surface reaction SiI$_2$N(C(CH$_3$)(NCH$_3$))(CH$_3$)(ads) → Me-amd(ads) + SiI$_2$(ads) on IrSi(011) (Si termination, b < a < c), Me-amd: N,N'-dimethylacetamidinate by rev-vdW-DF2 → N-Si bond length in the transition state (breaking bond) 2.12 Å, ν‡ (magnitude of the imaginary frequency, fixed slab) 30 cm-1, total net Bader charge of the adsorbed species in the TS geometry -0.10 e, ZPE(TS) − ZPE(reactant state) -0.01 eV
the reaction SiI3N(CH3)2* → N(CH3)2* + SiI3* on Si-terminated Mo3Si(110) by rev-vdW-DF2 → N-Si bond length in the transition state (breaking bond) 2.85 Å, ν‡ (magnitude of the imaginary frequency, fixed slab) 38 cm-1, total net Bader charge of the adsorbed species in the TS geometry -1.05 e, ZPE(TS) − ZPE(reactant state) -0.04 eV
the reaction SiF2N(CH3)2* → N(CH3)2* + SiF2* on Si-terminated PtSi(011) (axes b < a < c) by rev-vdW-DF2 → N-Si bond length in the transition state (breaking bond) 2.68 Å, ν‡ (magnitude of the imaginary frequency, fixed slab) 128 cm-1, total net Bader charge of the adsorbed species in the TS geometry -0.20 e, ZPE(TS) − ZPE(reactant state) -0.06 eV
reaction SiN* → N* + Si* on Si-terminated MnP-type RhSi(011) (axes b < a < c) by rev-vdW-DF2 → N-Si bond length in the transition state (breaking bond) 2.45 Å, ν‡ (magnitude of the imaginary frequency, fixed slab) 213 cm-1, total net Bader charge of the adsorbed species in the TS geometry -1.12 e, ZPE(TS) − ZPE(reactant state) -0.04 eV